First-principles data

Calculations on the reaction Co(tmeda)Cl2* → Co(CH3N(CH2)CH2CH2N(CH3)CH3)Cl2* + H* on Si-terminated CoSi2(111) precovered with 8.1 H per nm² (1.49 nm² cell, tmeda: tetramethylethylenediamine) with r2SCAN+rVV10//rev-vdW-DF2 (remark: the same calculation in rev-vdW-DF2 missed its lab check on clean surfaces' barriers; an adsorbed state may be short-lived; it may split as it lands; the layer has a lower arrangement that the search missed; the barrier may be far too high, as the path may not begin at the reactant's lowest pose) yield an activation barrier from the adsorbed reactant of 3.07 eV. With RPBE//rev-vdW-DF2, we obtain for (CH₃)₃CNH₂* → CH₃C(CH₂)(CH₃)NH₂* + H* on Ru(0001) at a DMPD precoverage of 1.3 nm⁻² (1.59 nm² cell, dmpd: 2,4-dimethylpentadienyl) an activation barrier from the adsorbed reactant of 0.96 eV. With rev-vdW-DF2, we obtain for the reaction HCHO* → HCO* + H* on Ir(111) precovered with 1.9 (Cp) per nm² (1.61 nm² cell) (remark: this method missed its lab check on clean surfaces' barriers; the layer has a lower arrangement that the search missed; the saddle is mainly another motion than the bond's breaking) an activation barrier from the adsorbed reactant of 0.15 eV and a reverse activation barrier from the separately adsorbed products of 0.73 eV. Calculations on SiH₂Cl₂(ads) → SiH₂Cl(ads) + Cl(ads) on Mo₃Si(110) (Si termination, Si precoverage 8.9 nm⁻²) (1.35 nm² cell) with rev-vdW-DF2 (remark: this method missed its lab check on clean surfaces' barriers) yield an activation barrier from the adsorbed reactant of 0.63 eV, a reverse activation barrier from the separately adsorbed products of 1.52 eV and an energy of the transition state relative to the gas-phase reactant of 0.18 eV. With optB88-vdW//rev-vdW-DF2, we obtain for the loss of one H atom from adsorbed SiH(CH₃)₃ to the Mo(110) surface, leaving Si(CH₃)₃* and H*, at an iodine precoverage of 5.3 atoms per nm² (1.12 nm² cell) (remark: the same calculation in rev-vdW-DF2 missed its lab check on clean surfaces' barriers) an activation barrier from the adsorbed reactant of 0.76 eV. With RPBE//rev-vdW-DF2, we obtain for the reaction cyclo[CH(SiH)CHCHCHCH]* → (Cp)* + SiH* on Si-terminated Mo₅Si₃(110) an activation barrier from the adsorbed reactant of 1.09 eV. With rev-vdW-DF2, we obtain for N₂H₄ decomposition (N₂H₄* → 2 NH₂*) on Rh(111) predosed with 1.9 EtCp per nm² (1.57 nm² cell) (remark: this method missed its lab check on clean surfaces' barriers) an activation barrier from the adsorbed reactant of 0.42 eV and a reverse activation barrier from the separately adsorbed products of 1.67 eV. With rev-vdW-DF2, we obtain for the reaction NiCp(NO)* → Ni(NO)* + (Cp)* on Al/Ni-terminated NiAl(110) precovered with 4.3 C2H5 per nm² (0.94 nm² cell) (remark: this method missed its lab check on clean surfaces' barriers; the layer rearranges into a higher form than its reference, and a lower one may exist; a lower path may have been missed; only an estimate, as no saddle converged) an activation barrier from the adsorbed reactant of 2.11 eV and an energy of the transition state relative to the gas-phase reactant of 0.45 eV. With RPBE//rev-vdW-DF2, we obtain for the reaction AlH(CH3)2* → AlH(CH3)* + CH3* on Al/Rh-terminated RhAl(110) precovered with 11.9 F per nm² (1.01 nm² cell) (remark: the surface itself rearranges; an adsorbed state may be short-lived; it may split as it lands; the layer has a lower arrangement that the search missed; may include a further rebuilding of the surface) an activation barrier from the adsorbed reactant of 0.17 eV. With optB88-vdW//rev-vdW-DF2, we obtain for the reaction Al(N(CH3)2)3Cl* → Al(N(CH3)2)2Cl* + N(CH3)2* on Al/Cu-terminated θ-CuAl2(101) (remark: the same calculation in rev-vdW-DF2 missed its lab check; the surface itself rearranges; the barrier may be too low, as DFT didn't follow the whole path) an activation barrier from the adsorbed reactant of 0.14 eV. Calculations on the reaction Al(CH3CH(CH2)CH3)3* → Al(CH3CH(CH2)CH3)2* + CH3CH(CH2)CH3* on Al/Sc-terminated Al3Sc(111) precovered with 2.5 CH3CH(CH2)CH3 per nm² (2.03 nm² cell) with RPBE//rev-vdW-DF2 (remark: the reactant is unbound in this method, so this means little) yield an activation barrier from the adsorbed reactant of 0.42 eV. Calculations on the elementary step Ti(cyclo[CCHCHCHCH])* → Ti* + cyclo[CCHCHCHCH]* over TiN(100) with mixed N/Ti termination with RPBE//rev-vdW-DF2 yield an activation barrier from the adsorbed reactant of 2.91 eV. Calculations on SiH₃N(CH₃)₂(ads) → N(CH₃)₂(ads) + SiH₃(ads) on Si-terminated TiSi₂(111) (C54 phase) precovered with 8.8×10¹⁴ Si atoms/cm² (1.36 nm² cell) with RPBE//rev-vdW-DF2 (remark: the reactant is unbound in this method, so this means little) yield an activation barrier from the adsorbed reactant of 0.65 eV. With optB88-vdW//rev-vdW-DF2, we obtain for the reaction SiH3CH3* → CH3* + SiH3* on Si-terminated NiSi2(111) precovered with 5.2 CH3 per nm² (1.15 nm² cell) (remark: the same calculation in rev-vdW-DF2 missed its lab check on clean surfaces' barriers) an activation barrier from the adsorbed reactant of 1.91 eV, a reverse activation barrier from the separately adsorbed products of 2.25 eV and an energy of the transition state relative to the gas-phase reactant of 1.53 eV. Calculations on the elementary step CH₃NH₂* → CH₂NH₂* + H* at the Si/Ti-terminated (0001) surface of Ti₅Si₃ with rev-vdW-DF2 (remark: this method missed its lab check; the program warned about an electronic state) yield an activation barrier from the adsorbed reactant of 0.54 eV and an energy of the transition state relative to the gas-phase reactant of -0.89 eV. With rev-vdW-DF2, we obtain for Hf(N(CH₃)₂)4(NH₂)(ads) → Hf(N(CH₃)₂)4(ads) + NH₂(ads) on the Hf/N-terminated HfN(100) surface (remark: this method missed its lab check) an activation barrier from the adsorbed reactant of 1.04 eV. Calculations on SiBr₃Cl* → SiBr₃* + Cl* on Si-terminated HfSi(210) (b < c < a) with r2SCAN+rVV10//rev-vdW-DF2 (remark: the same calculation in rev-vdW-DF2 missed its lab check; the path may rise further; only an estimate, as no saddle converged; further bonds break past the saddle) yield an activation barrier from the adsorbed reactant of 0.01 eV and an energy of the transition state relative to the gas-phase reactant of -0.86 eV. Calculations on the reaction Si2H6* → 2 SiH3* on Si-terminated NbSi2(10-12) precovered with 13.7 Si per nm² (1.53 nm² cell) with rev-vdW-DF2 (remark: this method missed its lab check on clean surfaces' barriers; the layer has a lower arrangement that the search missed) yield an activation barrier from the adsorbed reactant of 0.96 eV, a reverse activation barrier from the separately adsorbed products of 1.96 eV and an energy of the transition state relative to the gas-phase reactant of 0.51 eV. With RPBE//rev-vdW-DF2, we obtain for the reaction Ta(CH3OH)(CH3O)2(NH2)* → Ta(CH3O)2(NH2)* + CH3OH* on N-terminated ε-TaN(10-11) (remark: the top lies below the separated reactants or products) an activation barrier from the adsorbed reactant of -0.22 eV. With rev-vdW-DF2, we obtain for the reaction Si2H6* → SiH3SiH2* + H* on Si-terminated IrSi(011) (axes b < a < c) precovered with 2.5 CH2CHCH2 per nm² (1.57 nm² cell) (remark: this method missed its lab check on clean surfaces' barriers; it may split as it lands; the saddle has no imaginary mode on a rigid slab; the saddle is mainly another motion than the bond's breaking) an activation barrier from the adsorbed reactant of 0.19 eV. With rev-vdW-DF2, we obtain for the elementary step AlHI₂* → AlHI* + I* on D0₂₃-type ZrAl₃(110) with Al termination (remark: this method missed its lab check) an activation barrier from the adsorbed reactant of 0.15 eV and an energy of the transition state relative to the gas-phase reactant of -2.42 eV. Calculations on the reaction Si3H8* → SiH3SiH2* + SiH3* on Ni-terminated δ-Ni2Si(100) (axes b < a < c) precovered with 5.7 Cl per nm² (1.05 nm² cell) with r2SCAN+rVV10//rev-vdW-DF2 (remark: the same calculation in rev-vdW-DF2 missed its lab check on clean surfaces' barriers; an adsorbed state may be short-lived; it may split as it lands; only an estimate, as no saddle converged) yield an activation barrier from the adsorbed reactant of 0.66 eV. With r2SCAN+rVV10//rev-vdW-DF2, we obtain for the reaction Si(CH3)3(OC(CH3)(CHC(CH3)(O)))* → Si(CH3)2(OC(CH3)(CHC(CH3)(O)))* + CH3* on Cu(111) (remark: the same calculation in rev-vdW-DF2 missed its lab check) an activation barrier from the adsorbed reactant of 1.75 eV and an energy of the transition state relative to the gas-phase reactant of 0.38 eV. Calculations on I abstraction from adsorbed SiIOC(CH₃)(CHC(CH₃)(O)) to give adsorbed SiOC(CH₃)(CHC(CH₃)(O)) and adsorbed I on the Ni/Si-terminated NiSi(010) surface (axes b < a < c) with optB88-vdW//rev-vdW-DF2 (remark: the same calculation in rev-vdW-DF2 missed its lab check; the saddle has no imaginary mode on a rigid slab) yield an activation barrier from the adsorbed reactant of 0.70 eV. With rev-vdW-DF2, we obtain for Si₃H₈(ads) → SiH₃SiH₂SiH₂(ads) + H(ads) on TaSi₂(101̄2) (Si termination, Si precoverage 11.8 nm⁻²) (1.53 nm² cell) (remark: this method missed its lab check on clean surfaces' barriers) an activation barrier from the adsorbed reactant of 0.51 eV, a reverse activation barrier from the separately adsorbed products of 1.67 eV and an energy of the transition state relative to the gas-phase reactant of -0.15 eV. With RPBE//rev-vdW-DF2, we obtain for the reaction CHOH* → CH* + OH* on Al/Ru-terminated RuAl(110) an activation barrier from the adsorbed reactant of 0.03 eV. Calculations on the surface reaction SiH₂Cl₂* → SiHCl₂* + H* on silicon-terminated tetragonal WSi₂(112) precovered with 9.6 CO/nm² (1.24 nm² cell) with rev-vdW-DF2 (remark: this method missed its lab check on clean surfaces' barriers; the surface itself rearranges; the layer rearranges into a lower form than its reference; the layer has a lower arrangement that the search missed; counts from the reactant's rearranged layer; the top may be too high, as its layer is in a higher form than the reactant's; the search may have missed a lower arrangement of the layer; may include a further rebuilding of the surface; the layer is metastable; only an estimate, as no saddle converged) yield an activation barrier from the adsorbed reactant of 1.59 eV. With r2SCAN+rVV10//rev-vdW-DF2, we obtain for the step SiCl₄* → SiCl₃* + Cl* on O-precovered CsCl-type RuSi(110) (Ru/Si termination, 12.3 O nm⁻²) (0.97 nm² cell) (remark: the same calculation in rev-vdW-DF2 missed its lab check on clean surfaces' barriers; the surface itself rearranges; the layer rearranges into a lower form than its reference; an adsorbed state may be short-lived; the layer has a lower arrangement that the search missed; counts from the reactant's rearranged layer; the search may have missed a lower arrangement of the layer; may include a further rebuilding of the surface; only an estimate, as no saddle converged; DFT didn't follow the whole path) an activation barrier from the adsorbed reactant of 2.20 eV. Calculations on HCN(a) → CN(a) + H(a) on the Al-terminated (101̄1) face of Ni₂Al₃ with r2SCAN+rVV10//rev-vdW-DF2 (remark: the same calculation in rev-vdW-DF2 missed its lab check) yield an activation barrier from the adsorbed reactant of 1.43 eV and an energy of the transition state relative to the gas-phase reactant of -1.24 eV. With RPBE//rev-vdW-DF2, we obtain for HCN* dissociating to CH* + N* on Al/Cu-terminated η2-CuAl(001) (b < c < a) (remark: the barrier may be too low, as DFT didn't follow the whole path) an activation barrier from the adsorbed reactant of 2.04 eV and an energy of the transition state relative to the gas-phase reactant of 1.15 eV. With r2SCAN+rVV10//rev-vdW-DF2, we obtain for the reaction NiO(tmeda)* → Ni(tmeda)* + O* on Ni(111) (tmeda: tetramethylethylenediamine) (remark: the same calculation in rev-vdW-DF2 missed its lab check; the saddle has no imaginary mode on a rigid slab; the top lies below the separated reactants or products) an activation barrier from the adsorbed reactant of -0.10 eV. With optB88-vdW//rev-vdW-DF2, we obtain for Co(CO)₃(NO)* → Co(CO)₂(NO)* + CO* on the (100) face of CoSi, Co/Si-terminated, with 5.1 CH₃ nm⁻² preadsorbed (1.17 nm² cell) (remark: the same calculation in rev-vdW-DF2 missed its lab check on clean surfaces' barriers; the surface itself rearranges; the layer rearranges into a higher form than its reference, and a lower one may exist; an adsorbed state may be short-lived; the barrier may be too high, as the path starts above the reactants' lowest state) an activation barrier from the adsorbed reactant of 0.93 eV.